[rVV10] Sn5SSe9 (P3m1): cell volume per atom = 26.7 Å³ per atom